First-principles data

Within rev-vdW-DF2, monoclinic ordered Ba0.5Ca0.5AgSn (C2) (remark: doubtful: it includes the strain energy of another functional's geometry) is found to have an enthalpy of mixing ΔH_mix from the Imm2 end members BaAgSn and CaAgSn of 15.66 meV/atom.